Calculations on a surface Ir atom (bonded to 9 Ir, and to C of the adsorbate; 0.1 Å above the adsorbate-free surface's top heavy atom; one of 2 alike) beside reacted RuCp2 (split into C10H8Ru (on Ir) and 2 × H (on Ir)) on Ir(111) (clean surface) (at a coverage of 0.98/nm²) with RPBE ΔSCF on r2SCAN+rVV10 geometries (remark: its lab check passed, but had no case like this; other products may be lower) yield a core-level Ir 4f7/2 binding energy (from the Fermi level, calibrated to one measured line) of 60.72 eV and a core-level Ir 4f7/2 binding-energy shift (relative to the substrate's own line) of -0.09 eV.